PBEsol ΔSCF on r2SCAN+rVV10 geometries gives a surface Si atom (bonded to 3 Si, and to N of the adsorbate; 0.3 Å below the adsorbate-free surface's top heavy atom; one of 2 alike) beside reacted Ta(NMe2)5 (split into C6H18N3Ta (on Si) and 2 × C2H6N (on Si)) on clean Si(100)-p(2×2) with buckled dimers (coverage 0.85 × 10¹⁴ cm⁻²) (remark: its lab check passed, but had no case like this; other products may be lower) a Si 2p3/2 core ionization energy (relative to the vacuum level of the surface with no adsorbate, calibrated using one experimental peak) of 104.81 eV and a Si 2p3/2 binding energy shift relative to the substrate peak of 0.47 eV.